1. cubic ordered HgSe₀.₂₅S₀.₇₅ in P-43m, no. 215: PET-OMAD-S (machine-learned potential) energy relative to the composition-weighted average of HgS and HgSe in their F-43m forms 3.534 meV per atom
2. tetragonal ordered HgSe₀.₅S₀.₅ in P-4m2, no. 115: PBEsol0 (remark: doubtful: it includes the strain energy of another functional's geometry) energy relative to the composition-weighted average of HgS and HgSe in their F-43m forms 4.144 meV per atom